Simulation summary

| compound | space group | system | method | remark | surface energy [J/m²] |
|---|---|---|---|---|---|
| NaCl-type tin monoselenide | - | (110) surface plane, 18.9 Å film | LAK | doubtful: it includes the strain energy of another functional's geometry | 0.1 |
| TaNbAsP | Imm2 | (010) surface, 10.2 Å film | PET-MAD-S 1.6 (machine-learned potential) | - | 2.6 |
| In2SbBi | #160 | (11-20) surface plane, 9.5 Å film | PET-MAD-S 1.6+D3(BJ) (machine-learned potential) | - | 0.5 |
| half-Heusler TiNiSn | F-43m | (110) surface, 6.2 Å film | MACE-MPA-0+D3(BJ) (machine-learned potential) | - | 2.1 |